First-principles data

## Sc4Pd5Cu (space group P4/mmm)
r2SCAN results
unscreened Drude plasma energy: 5.49 eV
smallest eigenvalue of the unscreened plasma frequency tensor: 5.37 eV
energy of the lowest plasmon mode: 10.59 eV
−Re(ε)/Im(ε) at a wavelength of 633 nm: 0.36
solar absorptance of an opaque sample: 40 %
daylight transmittance of a 10 nm film: 45 %

## Mg2GaAl3 (space group R-3m, rhombohedral)
r2SCAN results
average volume of magnesium atoms by Bader partitioning: 7.1 Å³
average volume of gallium atoms by Bader partitioning: 28.3 Å³
average volume of aluminum atoms by Bader partitioning: 22.3 Å³